Calculated properties

formula; symmetry; system; method; remark; result
cyclo[CH2CH2CH2CH2CH]_ads → cyclo[CH2CH2CH2CHCH]_ads + H_ads at the Al/Sc-terminated Al3Sc(111) surface; -; -; r2SCAN+rVV10//rev-vdW-DF2; the same calculation in rev-vdW-DF2 missed its lab check; activation barrier from the adsorbed reactant 0.72 eV
tetragonal (P42/nmc) HfO2; -; clamped to the polar phase's (011) plane at 0% biaxial strain, in its own lowest orientation; HSE06 on r2SCAN+rVV10 geometries; not checked against measurements; theoretical band gap 6.4 eV
amorphous Si3N4 with 4.3 NH2 and 4.3 NH per nm²; -; "reaction [C2H2N3]* + Mo(CO)6 → [C2H2N3]Mo(CO)5* + CO at a full inhibitor layer of 1,2,4-triazole (bound by triazole + NH2* → C2H2N3* + NH3; 3.4 per nm²), less one molecule per cell,, 1.16 nm² cell"; r2SCAN+rVV10; "not checked against measurements; its edge-sharing tetrahedra may be unusually reactive; one patch of a glass that a learned potential made; the slab has a lower form"; "transition-state energy (relative to the separated reactants) 0.61 eV; activation barrier (from the adsorbed state) 1.33 eV; reaction energy (from the separated reactants to the adsorbed products) -0.22 eV; reaction energy (from the separated reactants to the separated products) 0.05 eV"
clean (110) surface of Mo; -; "reaction Cl* + SiMe3* → SiMe3Cl (ligand's removal by a reducing agent's fragment; following SiMe3Cl → SiMe3* + Cl*; the grafted Si is bonded to three Mo of the surface), A = 1.12 nm² per surface cell"; r2SCAN+rVV10; -; "zero-point correction to the activation barrier 0.01 eV; zero-point correction to the reaction energy (to the separated products) 0.03 eV"
low quartz (silica); -; Mg on the Si site (Mg_Si), charge -1, spin 1/2, about C1 symmetry, nucleus: O with 1 Si at 1.57 Å and 1 Mg at 1.88 Å, 2.76 Å from the atom with the most spin; r2SCAN on HSE06 geometries; HSE06, which gave the structure, may spread the hole too far; "quadrupole coupling eQVzz/h of ¹⁷O 3.39 MHz; net spin on the atom (in its Voronoi cell) 0.216 electrons"
bare ruthenium(0001); -; "tetrakis(dimethylamido)titanium adsorbed on a full inhibitor layer of butanethiol (bound by BuSH → C4H9S* + ½ H2; 5.7 per nm²), less one molecule per cell,, A = 1.57 nm² per cell"; rev-vdW-DF2//r2SCAN+rVV10; not checked against measurements; molecular adsorption energy (negative if bound) -0.56 eV
ZnTe; F-43m; coherent twin boundary on (111), a rotation twin, with 10×10²⁰ free holes per cm³; r2SCAN meta-GGA; -; expansion normal to the fault 0.021 Å
non-crystalline HfAl2O5; -; reaction Al-O + NH3 → Al-NH2 + H-O of one molecule with one Al-O bond, for cleavage of one 1.8 Å bond selected for a low transition-state energy, where the attacked Al has 4 O neighbors and the departing O has 3 Al neighbors, with angles of 120° and 131° to the bond at that O; rev-vdW-DF2 on r2SCAN+rVV10 geometries; "the same calculation in r2SCAN+rVV10 missed its lab check on reaction energies; a learned potential made the glass; other bonds change too; the search is unsure in glasses with a metal; includes a lasting rearrangement of the glass"; reaction energy (from the free gas and the empty glass, negative if favourable) 0.19 eV
single Zr atom on suspended single-layer 1H-NbS2 with one V_S in the top face; -; -; rev-vdW-DF2; the same calculation in r2SCAN+rVV10 missed its lab check; "binding energy (at its deepest site, against the free atom, positive if bound) 7.35 eV; energy relative to the free atom (at the transition state for passing through) -5.21 eV; energy relative to bulk Zr (at its deepest site) -1.00 eV; energy relative to bulk Zr (at the transition state for passing through) 1.14 eV; energy relative to an adatom on the pristine sheet (at its deepest site) 0.67 eV; energy relative to an adatom on the pristine sheet (at the transition state for passing through) 2.81 eV"
an adlayer of atomic F on Si-terminated NiSi2(111); -; 1.15 nm² cell; rev-vdW-DF2; not checked against measurements; "mean formation energy per adsorbate (0.9 per nm², against F2(g)) -4.23 eV; mean formation energy per adsorbate (2.6 per nm², against F2(g)) -4.22 eV; mean formation energy per adsorbate (5.2 per nm², against F2(g)) -4.09 eV; mean formation energy per adsorbate (7.8 per nm², against F2(g)) -4.01 eV"
bare C54-TiSi2(001); -; "reaction Ru(tmm)(CO)3 → Ru(tmm)(CO)2* + CO* (Ru(tmm)(CO)3 = tricarbonyl(trimethylenemethane)ruthenium) at a full inhibitor layer of butylphosphonic acid (bound by BuPO3H2 → PC4H10O3* + H*; 3.8 per nm²), less one molecule per cell,, 1.57 nm² cell"; optB88-vdW//r2SCAN+rVV10; "not checked against measurements; a surface atom is drawn up, over an unknown barrier; the slab has a lower form"; reaction energy (from the separated reactants to the adsorbed products) -0.12 eV
Si(100)-p(2×2) (clean, buckled dimers); -; "surface Si atom (bonded to 3 Si, and to Cl of the adsorbate; 0.3 Å below the adsorbate-free surface's top heavy atom) beside reacted SiMeCl3 (split into CH3Cl2Si (on Si) and Cl (on Si)), adsorption density 0.85 nm⁻²"; r2SCAN on r2SCAN+rVV10 geometries; other products may be lower; "Bader charge of Si (ground state) 0.54 e; Bader charge of Si (with the core hole, counting its charge) -0.52 e"